Formula & Space group & System & Theory & Result \\
\hline
thortveitite-type indium pyrosilicate & - & - & optB88-vdW & computed VBM–CBM gap 2.50 eV \\
Pb$_4$SSe$_2$Te & Cm & - & HSE06@PBE & computed smallest direct gap 1.296 eV \\
ClCsITl & P4mm & - & r²SCAN & cell volume per atom 46.7 Å^3/atom \\
Si$_5$Sn(010) surface & Imm2 & hydrogen-terminated film, 17.8 Å thick & HSE06@PBE & electron affinity χ 3.47 eV \\
GeNiPdSi & Pm & neutral nickel vacancy (site 2 of 2), 32-atom supercell, referenced to the pure elements & PET-OMat-S (machine-learned potential) & defect formation energy 1.28 eV \\
AgZn2 & P63/mmc & (10-10) surface, 8.8 Å film & GGA-PBEsol & WF 4.35 eV \\
scheelite-type zirconium orthogermanate(001) surface & - & 7.9 Å thick & GGA-PBEsol & average nearest-neighbor distance 1.835 angstrom; slab thickness between the outermost nuclei 7.048 angstrom; closest atom–atom distance 1.781 angstrom \\
CrMo$_7$N$_8$ & Cm & carbon incorporated on the nitrogen sublattice (site 5 of 6), 1 out of 16 & GGA-PBE & energy of substitution 0.69 eV \\